{"formula": "InAlAsSb", "sg": "P3m1, no. 156", "case": "neutral Sb on the In site, relative to the pure elements, supercell of 36 atoms", "xc": "SCAN", "remark": "doubtful: it includes the strain energy of another functional's geometry", "defect formation energy [eV]": 1.72}
{"formula": "Cr3Fe3Ir2", "sg": "P-6m2", "case": "Mn substituting for Fe, 1 in 9", "xc": "DFT (PBE)", "remark": "doubtful", "density of states within about 0.4 eV of the Fermi level [states/eV per atom]": 1.024}
{"formula": "InGa3Al2N6", "sg": "Pm", "case": "Sc substituting for Al (site 2 of 2), 1 in 4", "xc": "r2SCAN meta-GGA", "computed widest gap near the Fermi level [eV]": 1.872, "computed gap between filled and empty levels [eV]": 1.872}
{"formula": "Cu2O (cuprous oxide)", "sg": "Pn-3m, no. 224", "case": "F dopant on an O site, substitution level 1/8", "xc": "rSCAN", "remark": "doubtful: it includes the strain energy of another functional's geometry", "substitution energy [eV]": 1.35}
{"formula": "ZrLi", "sg": "P4/nmm", "case": "(100) surface, 7.5 Å film", "xc": "DFT-LDA", "work function [eV]": 3.21}
{"formula": "In (indium)", "sg": "Cmcm, no. 63", "xc": "WC", "density of states within about 0.4 eV of the Fermi level [states/eV per atom]": 0.467}
{"formula": "WSiC2", "sg": "P3m1, no. 156", "xc": "PET-OMat-S (machine-learned potential)", "volume [Å³ per atom]": 11.7}
{"formula": "Cs2ZrPAs", "sg": "Immm, no. 71", "xc": "DFT (PBE)", "volume [Å³ per atom]": 41.4}
{"formula": "GeC3", "sg": "P-4m2", "case": "neutral C vacancy (next to 2 C), 32-atom cell", "xc": "DFT (PBEsol)", "remark": "doubtful", "net spin moment of the cell [μB]": 0.449, "largest spin moment on one atom [μB]": 0.051}
{"formula": "ZrTa4C5", "sg": "R-3m, no. 166", "case": "B dopant on a C site (site 3 of 3), x_B = 20%", "xc": "revPBE", "density of states within about 0.4 eV of the Fermi level [states/eV per atom]": 0.297}
{"formula": "PdSn4(001) surface", "sg": "Ccce, no. 68", "case": "d_slab = 12.8 Å", "xc": "vdW-DF-cx", "density of states within about 0.2 eV of the Fermi level [states/eV per atom]": 0.467}
{"formula": "L10-ordered MnGa(110) surface", "case": "d_slab = 7.5 Å", "xc": "DFT-LDA", "surface energy [J/m²]": 1.88}
{"formula": "Al2SeS", "sg": "R3m, no. 160", "case": "2D sheet, 3L", "xc": "PBEsol+D3", "cleavage energy [J/m²]": 0.29}
{"formula": "FeB-type titanium monosilicide", "xc": "DFT (PBEsol)", "density of states within about 0.4 eV of the Fermi level [states/eV per atom]": 0.403}
{"formula": "Al2InGaP3As", "sg": "Cm, no. 8", "case": "Mg dopant on an Al site (next to 2 As and 2 P), substitution level 1/12", "xc": "r2SCAN+D3(BJ)-ATM", "remark": "doubtful", "substitution energy [eV]": 1.17}
{"formula": "BiSb3Te6", "case": "neutral vacant Sb site (site 3 of 3) in a sheet, simulation box of 20 atoms", "xc": "DFT (PBEsol)", "computed widest gap near the Fermi level [eV]": 0.691, "computed gap between filled and empty levels [eV]": 0.000}